Calculated properties

Within PET-MAD-S 1.6 (machine-learned potential), CdZnSe2 (space group P3m1) is found to have a volume of 26 Å³ per atom.
Within RPBE, CdNiPCl (space group I-4m2) is found to have a volume of 20 Å³ per atom.
Within DFT (PBEsol), alpha-sodium metavanadate (biaxially strained by -0.5% in the (100) plane) is found to have an energy relative to the unstrained cell of 0.196 meV/atom and a mean in-plane stress, positive in tension of -0.281 GPa.
Within r2SCAN meta-GGA, MgZn3SSe3 (space group Pm) (biaxially strained by +1% in the (001) plane) is found to have a longest distance from S to its first shell of neighbours of 2.473 Å and a strain normal to the (001) plane of -1.327 %.